Formula	Method	Remark	Result
asymmetric 54.0° grain boundary (-2 -11 8)/(-4 -1 2) (Σ63) in CsCl-type NiAl	r²SCAN	may depend on the cell's size	largest-hole radius (distance to nearest atomic nucleus) 1.94 Å
asymmetric 44.4° grain boundary (1 -11 5)/(-1 -1 1) (Σ21) in fcc Rh	r²SCAN	-	largest-hole radius (distance to nearest atomic nucleus) 2.14 Å
the (1 1 -2 11)[1-100] symmetric tilt grain boundary in hcp Ru	r²SCAN	-	largest interstitial site radius, taken to the nearest atomic centre rather than the atom's surface 2.23 Å
Σ5 (001) twist grain boundary in fcc Cu	r²SCAN	-	largest interstitial site radius, taken to the nearest atomic centre rather than the atom's surface 1.87 Å